Calculated properties

## Sn7Ge2Si5 in R3m
PET-OMAD-S (machine-learned potential) results
shear modulus (Hill average): 24.86 GPa
Young's modulus (Hill average): 64.74 GPa
elastic constant C11: 91.39 GPa
elastic constant C12: 37.00 GPa
elastic constant C13: 32.69 GPa
elastic constant C33: 102.9 GPa

## BSeS in P-1
PET-MAD-S 1.6+D3(BJ) (machine-learned potential) results
shear modulus (Hill average): 8.55 GPa
Young's modulus (Hill average): 20.86 GPa
Poisson's ratio (Hill average): 0.220

## TaCo7 in Fm-3m
PET-OMat-S (machine-learned potential) results
shear modulus (Hill average): 86.86 GPa
Young's modulus (Hill average): 224.1 GPa
elastic constant C11: 237.9 GPa
elastic constant C12: 147.5 GPa
elastic constant C44: 134.2 GPa
Poisson's ratio (Hill average): 0.290

## ScAu₂Sn in R3̄m
MACE-MPA-0 (machine-learned potential) results
shear modulus (Hill average): 11.26 GPa
Young's modulus (Hill average): 32.46 GPa
elastic constant C11: 94.13 GPa
elastic constant C12: 90.99 GPa
elastic constant C44: 30.43 GPa
highest zone-centre vibration of the computed cell: 152.3 cm⁻¹

## Mg₂Al₆N in Fm3̄m
PET-MAD-S 1.6 (machine-learned potential) results
remark: doubtful: the cell is unstable against strain in DFT
shear modulus (Hill average): 6.95 GPa
Young's modulus (Hill average): 20.13 GPa
elastic constant C11: 70.16 GPa
elastic constant C12: 63.00 GPa
elastic constant C44: 10.81 GPa
Poisson's ratio (Hill average): 0.449

## Mg2Zn2Se3Te in P3m1
r²SCAN results
shear modulus (Hill average): 20.32 GPa
Young's modulus (Hill average): 53.85 GPa
elastic constant C11: 78.62 GPa
elastic constant C12: 38.20 GPa
elastic constant C13: 32.23 GPa

## ordered GeS₀.₂Te₀.₈ in C2/m
PET-MAD-S 1.6 (machine-learned potential) results
shear modulus (Hill average): 36.47 GPa
Young's modulus (Hill average): 88.94 GPa
Poisson's ratio (Hill average): 0.219
longitudinal speed of sound in a polycrystal: 4.130 km/s
transverse speed of sound in a polycrystal: 2.476 km/s
elastic Debye temperature: 277.9 K

## ordered Cd₀.₂Hg₀.₈Te in I4̄
PET-OMAD-S (machine-learned potential) results
shear modulus (Hill average): 9.72 GPa
Young's modulus (Hill average): 26.88 GPa
elastic constant C11: 48.21 GPa
elastic constant C12: 30.91 GPa
elastic constant C13: 35.00 GPa
elastic constant C33: 44.39 GPa
observed: Cd0.2Hg0.8Te (alloy, F-43m): Young's modulus = 48.1 GPa (single crystal, (111) face, Bridgman-grown)

## Mg₃Y₂CuAu in C2, C2 ordered phase
SevenNet-l3i5 (machine-learned potential) results
shear modulus (Hill average): 15.57 GPa
Young's modulus (Hill average): 41.91 GPa
highest zone-centre vibration of the computed cell: 232.1 cm⁻¹
energy relative to the Amm2 order: 2.964 meV/atom
Poisson's ratio (Hill average): 0.345
longitudinal speed of sound in a polycrystal: 3.582 km/s

## B₇N₄P₃ in I4̄m2
PET-MAD-S 1.6 (machine-learned potential) results
shear modulus (Hill average): 216.0 GPa
Young's modulus (Hill average): 502.1 GPa
elastic constant C11: 486.0 GPa
elastic constant C12: 70.49 GPa
elastic constant C13: 152.6 GPa
elastic constant C33: 520.5 GPa

## W₃Ag₂Ni in P4/mmm, lattice parameters set to W₃Ir₂Ni values
PET-OMat-S (machine-learned potential) results
shear modulus (Hill average): 96.76 GPa
Young's modulus (Hill average): 259.3 GPa
elastic constant C11: 395.9 GPa
elastic constant C12: 188.8 GPa
elastic constant C13: 226.4 GPa
elastic constant C33: 358.6 GPa

## LaCoSn in P4/nmm
PBEsol results
shear modulus (Hill average): 22.41 GPa
Young's modulus (Hill average): 60.50 GPa
elastic constant C11: 116.2 GPa
elastic constant C12: 52.32 GPa
elastic constant C13: 40.93 GPa
elastic constant C33: 106.7 GPa

## PdCu15 in P-6m2
SevenNet-0 (machine-learned potential) results
shear modulus (Hill average): 43.57 GPa
Young's modulus (Hill average): 119.1 GPa
elastic constant C11: 205.8 GPa
elastic constant C12: 123.8 GPa
elastic constant C13: 111.3 GPa
elastic constant C33: 235.3 GPa

## CoAgCu₆ in P2/m
EAM (force field) results
shear modulus (Hill average): 28.55 GPa
Young's modulus (Hill average): 79.49 GPa
Poisson's ratio (Hill average): 0.392
longitudinal speed of sound in a polycrystal: 4.223 km/s
transverse speed of sound in a polycrystal: 1.778 km/s
elastic Debye temperature: 257.3 K

## Mg₃RuPd₂Si₃ in P6̄2m
PET-OMAD-S (machine-learned potential) results
shear modulus (Hill average): 55.33 GPa
Young's modulus (Hill average): 145.0 GPa
elastic constant C11: 210.0 GPa
elastic constant C12: 113.6 GPa
elastic constant C13: 91.91 GPa
elastic constant C33: 155.4 GPa

## Cd₆S₄SeTe in Cm
Stillinger-Weber (force field) results
shear modulus (Hill average): 34.36 GPa
Young's modulus (Hill average): 85.68 GPa
Poisson's ratio (Hill average): 0.247
longitudinal speed of sound in a polycrystal: 4.420 km/s
transverse speed of sound in a polycrystal: 2.562 km/s
elastic Debye temperature: 283.3 K